First-principles data

LDA predicts that an ultrathin sheet of WTaTe4 has a work function φ of 5.13 eV.
PBEsol predicts that an ultrathin sheet of Pd5ZnBr2 has a work function φ of 4.99 eV.
WC gives an ultrathin sheet of ReMo2S5Se (+2% uniaxial strain along the shortest lattice vector) (remark: doubtful) a work function φ of 4.40 eV.
PBEsol predicts that an ultrathin sheet of FeSe (under an in-plane biaxial strain of -0.8%) (remark: doubtful) has a work function φ of 4.32 eV.